{"compound": "tetragonal Y₂LuAlO", "space_group": "P4/mmm", "system": "at 15 GPa", "method": "DFT-PBEsol", "volume [Å³/atom]": 18}
{"compound": "tetragonal SnAuAgIn", "space_group": "P4₂/mmc", "method": "SevenNet-0 (machine-learned potential)", "remark": "doubtful: it relaxed to a cell whose proportions differ from the given one's by over 8%", "volume [Å³/atom]": 22}
{"compound": "tetragonal Zn₄Sb₂IBr", "space_group": "I4̄", "method": "DFT (r2SCAN)", "volume [Å³/atom]": 30}
{"compound": "rhombohedral Li₂AgInCl₆", "space_group": "R3", "method": "MACE-MPA-0 (machine-learned potential)", "formation energy [eV/atom]": -1.4}
{"compound": "tetragonal KTaF₆", "space_group": "P4₂/mcm", "system": "on the lattice of AgTaF6", "method": "mBEEF", "calculated smallest direct gap [eV]": 6.931}
{"compound": "NiAs-type VS", "space_group": "P6₃/mmc", "method": "DFT (r2SCAN)", "lowest optical phonon at the zone centre (negative if imaginary) [cm⁻¹]": 192.9}
{"compound": "LaAlGe", "space_group": "I41md", "method": "DFT-PBEsol", "density of states within about 0.4 eV of the Fermi level [states/eV per atom]": 0.306}
{"compound": "ZrVW", "space_group": "P4/nmm", "method": "DFT (r2SCAN)", "density of states within about 0.2 eV of the Fermi level [states/eV per atom]": 1.134, "Drude plasma energy (mean over directions) [eV]": 4.692, "Drude plasma energy (in the basal plane) [eV]": 5.149, "Drude plasma energy (along c) [eV]": 3.611, "resistivity times mean free path, ρλ (mean over directions) [10⁻¹⁶ Ω m²]": 8.580, "resistivity times mean free path, ρλ (in the basal plane) [10⁻¹⁶ Ω m²]": 7.068}
{"compound": "tetragonal Li₃Zn", "space_group": "I4/mmm", "system": "on the lattice of Pd3Zn", "method": "hybrid DFT (HSE06)", "calculated band gap [eV]": 0.0}
{"compound": "cubic CuAg₃Br₄", "space_group": "P4̄3m", "method": "GFN1-xTB (tight binding)", "bulk modulus [GPa]": 41}
{"compound": "InAl4Sb5", "space_group": "I-4", "method": "hybrid DFT (HSE06)", "lowest optical phonon at the zone centre (negative if imaginary) [cm⁻¹]": 69.82}
{"compound": "Hf2TiSe4Te2", "space_group": "P3m1", "system": "+4.5% shear strain between [11-20] and [0001]", "method": "HSE06+D3(BJ)", "density of states within about 0.2 eV of the Fermi level [states/eV per atom]": 0.161, "energy relative to the unstrained cell [meV/atom]": 3.203, "shear stress [GPa]": 0.945}